{"formula": "Ge dangling bond with three Ge back-bonds in the near-interface region of Ge(001) covered by GeO2", "case": "1.5 Å into the Ge from interface 2, total charge 0, reaction: Ge-H + HF → Ge-F + H2", "xc": "r2SCAN + harmonic transition-state theory", "remark": "one path at one site in one model; the reactants have a lower arrangement; only H's modes are counted; no tunnelling; not checked against measurements", "deuterium kinetic isotope effect (k_H/k_D) on the forward rate constant at 125 °C": 2.6, "deuterium kinetic isotope effect (k_H/k_D) on the forward rate constant at 400 °C": 1.9}
{"formula": "a Si dangling bond (backed by two Si and one Ge) near the interface of SiO2 on Si0.5Ge0.5(001) strained to Si", "case": "0.8 Å into the Si0.5Ge0.5 from interface 2, total charge 0, reaction: Si-H + HF → Si-F + H2", "xc": "r2SCAN + harmonic transition-state theory", "remark": "one path at one site in one model; the reactants have a lower arrangement; only H's modes are counted; no tunnelling; not checked against measurements", "deuterium kinetic isotope effect (k_H/k_D) on the forward rate constant at 125 °C": 3.3, "deuterium kinetic isotope effect (k_H/k_D) on the forward rate constant at 400 °C": 2.3}